First-principles data

hexagonal Cu2La in P6/mmm was studied in r²SCAN (remark: not checked against measurements), where its electron-phonon coupling constant λ equals 0.459, its transport electron-phonon coupling constant λ_tr (along a) equals 0.447, its transport electron-phonon coupling constant λ_tr (along c) equals 0.462 and its logarithmic average phonon energy ω_log equals 9.13 meV. The etch step *RuOF + *F → RuOF2(g) (the Ru is an adatom, and takes F from the terrace) on Ru(0001) with its terrace covered by 1.0 F per nm² (surface area of 1.01 nm² per cell) was studied in rev-vdW-DF2//r2SCAN+rVV10 (remark: not checked against measurements; its electronic state is in doubt), where its reaction energy (to the adsorbed products, before desorption) equals 0.15 eV. Within optB88-vdW//rev-vdW-DF2, Ta(CH2)(CH3)2Cl2* → Ta(CH3)2Cl2* + CH2* on the N-terminated ε-TaN(10-11) surface (remark: the same calculation in rev-vdW-DF2 missed its lab check) is found to have an activation barrier from the adsorbed reactant of 0.54 eV. Cl on O's site in amorphous In-Ga-Zn oxide (In:Ga:Zn = 4:2:3) (at an O site originally bonded to In at 2.10 Å, In at 2.11 Å, In at 2.18 Å) was studied in r²SCAN (remark: a learned potential made the glass; not checked against measurements; one site in one model; may include the glass's own relaxation; in a larger cell the conduction band may take its electrons; includes a lasting rearrangement of the glass), where its transition level below conduction band (+1/-1) equals -1.43 eV. an isolated neutral Co–Sn atom pair (lowest electronic state found, classical scattering, repulsive part of the potential, vs. center-of-mass energy) was studied in scalar-relativistic MP2 (remark: not checked against measurements; less sure, as one determinant describes the pair poorly; far from CCSD(T), as second order isn't enough), where its momentum-transfer cross section (at 100 eV) equals 4.34 Å² and its momentum-transfer cross section (at 300 eV) equals 2.77 Å². fluorite-type PtAl2 in Fm-3m (r2SCAN structure) was studied in r2SCAN + Boltzmann transport with a constant mean free path (remark: this method missed its lab check), where its apparent carrier density from the size of the mean Hall coefficient at 295 K equals 12.0 ×10²² cm⁻³ and its Hall mobility at 295 K per nm of mean free path equals 0.633 cm²/(V s). An O atom (bonded to H and C, and to Zn of the surface; donating an H bond to O) of intact adsorbed MeOH on hydroxylated wurtzite ZnO(0001), with 5.6 bridging OH per nm² (coverage 0.92 per nm²) was studied in r2SCAN ΔSCF on r2SCAN+rVV10 geometries (remark: the slab has an unscreened polarization field; the slab's own field lowers the top's lines by roughly 0.2 eV against the substrate's; a bond of the surface opens), where its core-level O 1s binding energy (from the vacuum level of the adsorbate-free surface, calibrated to one measured line) equals 536.01 eV, its core-level O 1s binding-energy shift (relative to the substrate's own line) equals 2.74 eV and its initial-state part of the O 1s shift (relative to the substrate's own line) equals 1.24 eV. The reaction O-H* + RuCp2 → O-Ru(C5H5)* + CpH (RuCp2 = bis(cyclopentadienyl)ruthenium) on Cu2O(100) with 5.6×10¹⁴ cm⁻² bridging OH (copper native oxide model) (surface cell area 1.43 nm², p = 10 Pa) was studied in transition-state theory on optB88-vdW//r2SCAN+rVV10 (remark: r2SCAN+rVV10 missed its lab check on sticking probabilities; with estimated vibrations), where its log10 of the net rate per site in s⁻¹, ignoring competing reactions (150 °C) equals -12.5, its log10 of the net rate per site in s⁻¹, ignoring competing reactions (250 °C) equals -10.0, its log10 of the net rate per site in s⁻¹, ignoring competing reactions (350 °C) equals -8.3 and its log10 of the net rate per site in s⁻¹, ignoring competing reactions (450 °C) equals -7.1. Within LDA, a (111) superlattice of rock-salt MgO and BeO (5 and 1 cation planes in turn, stress-free, space group C2/m, pseudocubic axes a ≤ b ≤ c) (remark: the same calculation in r2SCAN+rVV10 missed its lab check) is found to have a soft-mode frequency along a of 414 cm-1, a soft-mode frequency along b of 414 cm-1, a soft-mode frequency along c of 264 cm-1, a soft-mode share of the ionic permittivity along a of 0.13, a soft-mode share of the ionic permittivity along b of 0.20 and a soft-mode share of the ionic permittivity along c of 0.13. The reaction [C4H9S]* + HfCl4 → Cl* + [C4H9S]HfCl3 at a full inhibitor layer of butanethiol (bound by BuSH + OH* → C4H9S* + H2O; 3.3 per nm²), less one molecule per cell, on amorphous HfO2 with 6.7×10¹⁴ OH/cm² (surface cell area 1.19 nm², p = 10 Pa) was studied in transition-state theory on optB88-vdW//r2SCAN+rVV10 (remark: not checked against measurements; from a constrained structure, not a true saddle; one patch of a glass that a learned potential made; the constraint may raise the top; with estimated vibrations), where its log10 of the rate constant of the reaction from the adsorbed state in s⁻¹ (250 °C) equals 5.4. An O atom (bonded to 2 In and 3 Zn; 3.39 Å from the defect) at an O vacancy holding one H (charge +1; as H on metal; the missing O was bonded to 1 In, 1 Ga and 1 Zn; nearest metals Ga at 1.7 Å, Zn at 2.0 Å, In at 2.3 Å, Ga at 2.8 Å and Ga at 3.3 Å) in InGaZnO4 in a low-density amorphous state at 5.53 g/cm³ was studied in HSE06 on r2SCAN geometries (remark: such values missed their lab check; a learned potential made the glass; includes a lasting rearrangement of the glass), where its quadrupole coupling C_Q of ¹⁷O equals -1.67 MHz. Within r²SCAN, a Ga atom (bonded to 5 O; 2.42 Å from the defect) at interstitial H (charge +1; as a hydroxyl; nearest metals Ga at 2.4 Å, Ga at 2.6 Å, In at 2.6 Å, Ga at 2.8 Å and Ga at 2.9 Å) in In-Ga-Zn oxide (amorphous, 1:4:1 metal atomic ratio) (remark: such values missed their lab check; a learned potential made the glass; includes a lasting rearrangement of the glass) is found to have a quadrupole coupling C_Q of ⁷¹Ga of 16.1 MHz and a field-gradient asymmetry η of 0.37. a freestanding Hf0.5Zr0.5O2 membrane with (111) faces and 5 cation layers, derived from the monoclinic P21/c polymorph (alternate-plane Hf/Zr ordering, ε_biaxial = -1.5%, bare surfaces) was studied in r2SCAN+rVV10 (remark: not checked against measurements), where its mean bond length in cation layer 1 (counted from the face with the higher vacuum level) equals 2.098 Å, its mean bond length in cation layer 2 (counted from the face with the higher vacuum level) equals 2.120 Å, its mean bond length in cation layer 3 (counted from the face with the higher vacuum level) equals 2.122 Å, its mean bond length in cation layer 4 (counted from the face with the higher vacuum level) equals 2.120 Å and its mean bond length in cation layer 5 (counted from the face with the higher vacuum level) equals 2.101 Å. Within PBEsol on HSE06 geometries, interstitial carbon (C_{i}) in AlN (aluminum nitride) (+3 charge state, S = 1/2, near-C3v symmetry) (remark: this charge is never the stable one; a lower, rearranged state exists) is found to have a net spin on all the Al atoms of 0.14 electrons, a net spin on all the C atoms of 0.45 electrons and a net spin on all the N atoms of 0.41 electrons. Within r2SCAN+rVV10, one Ru atom on free-standing monolayer 1H-MoS2 with two neighbouring S vacancies in the upper face (where it lands from below) (remark: this method missed its lab check) is found to have a height above the sheet's mid-plane of -2.83 Å. Within HSE06-D3(BJ)//r2SCAN+rVV10, the etch step (*O)2Si(OH)2 + HF(g) → (*O)2SiF(OH) + H2O(g) (HF replacing OH) on α-quartz SiO2(0001) with 9.7 geminal silanols per nm² (1.44 nm² cell) (remark: r2SCAN+rVV10 missed its lab check on barriers) is found to have an activation barrier (from the adsorbed state) of 1.14 eV, a transition-state energy (relative to the separated reactants) of 0.59 eV and a reverse barrier (from the adsorbed products) of 1.11 eV.